Calculated properties

r²SCAN predicts that the (110) facet of TiNb2Mo (Fm-3m) (6.8 Å thick film) has a mean distance to the nearest neighbour of 2.736 Å, a distance between the film's outermost nuclei of 4.602 Å and a shortest distance between two atoms of 2.645 Å. HSE predicts that a (10-10)-oriented film of Ni2InGa2 (thickness: approx. 11 Å, indexing: ordered cell) has a work function of 4.74 eV.